Q: What does r²SCAN+rVV10, against HSE06's band edges give for Ag on Zn's site in Zn5Te4Se in P3m1?
A: The defect emission peak energy is 0.60 eV and the classical capture barrier is 0.39 eV.

Task: estimate the r²SCAN, against HSE06's band edges result for substitutional Sn on the N site (Sn_N) in β-silicon nitride.
Answer: defect emission peak energy 2.22 eV and classical capture barrier 1.55 eV